Calculated properties

A surface O atom (bonded to 2 Zn, and to Si of the adsorbate; 0.1 Å below the adsorbate-free surface's top heavy atom) beside the adsorbed product of the step SiCl3* → SiCl2* + Cl* (earlier: Si2Cl6 dissociates at its bond to SiCl3; SiCl3 = trichlorosilyl) on bare wurtzite ZnO(10-10) surface (coverage 0.75 per nm²) was studied in r²SCAN+rVV10 (remark: the product may have lower forms), where its bond length O-Zn equals 2.01 Å and its bond length O-Si (to the adsorbate) equals 1.63 Å.